{"compound": "TaNb2AlCN3", "space_group": "Pmm2", "method": "MACE-MPA-0 (machine-learned potential)", "mean atomic volume [Å^3/atom]": 11}
{"compound": "Cd12S10TeSe", "space_group": "P1", "method": "PBEsol", "mean atomic volume [Å^3/atom]": 26}
{"compound": "MgPb3I8", "space_group": "P2/m", "method": "PBE+D3(BJ)", "mean atomic volume [Å^3/atom]": 40}
{"compound": "NbW3Se4Te4", "space_group": "Pm", "method": "PBE+D3(BJ)", "mean atomic volume [Å^3/atom]": 22}